Chlorine at an interstitial site in NbAl3 in I4/mmm (energetically preferred site, Cl with 5 Al and 1 Nb neighbors) was studied in r2SCAN meta-GGA, where its shortest Cl-Al interatomic distance equals 2.17 Å, its shortest Cl-Nb interatomic distance equals 2.32 Å and its d(Cl–nearest ideal Al site) equals 1.62 Å.